Simulation summary

We ran HSEsol on BiIn2SbSn2 [P-4m2] (remark: doubtful) and found that its density of states within about 0.4 eV of the Fermi energy is 0.232 states/eV per atom. We ran HSE on a neutral vacant vanadium site in AgSrTe3V [P21/m] (24-atom cell) and found that its density of states within about 0.4 eV of the Fermi energy is 0.344 states/eV per atom, its spin polarization near E_F is 24.05 %, its net spin magnetic moment per cell is 3.933 Bohr magnetons and its maximum spin magnetic moment on a single atom is 2.211 Bohr magnetons. We ran mBEEF on a neutral vacant Ge site (6-fold site) in Ge4HfNi6 [P-6m2] (33-atom cell) and found that its density of states within about 0.4 eV of the Fermi energy is 0.536 states/eV per atom. When HfSe2Te2Zr [P3m1] is calculated with rev-vdW-DF2, the density of states within about 0.4 eV of the Fermi energy is 0.247 states/eV per atom. We ran r²SCAN on W-site Sr in Al12W [Im-3] (1 in 4) and found that its density of states within about 0.4 eV of the Fermi energy is 0.351 states/eV per atom. We ran r²SCAN+SOC on neutral antisite Cu on the Ag sublattice (site 1 of 4) in Ag7Cu [P-1] (24-atom cell) (remark: doubtful: the k-mesh, or the interpolation on it, may be too coarse) and found that its density of states within about 0.4 eV of the Fermi energy is 0.240 states/eV per atom. We ran r²SCAN+D3(BJ)-ATM on Al2Y3 [P4/mbm] and found that its density of states within about 0.4 eV of the Fermi energy is 1.058 states/eV per atom. We ran GGA-PBEsol on Sc-site Zr in Sc2Se [P63/mmc] (1 in 16) and found that its density of states within about 0.4 eV of the Fermi energy is 1.242 states/eV per atom.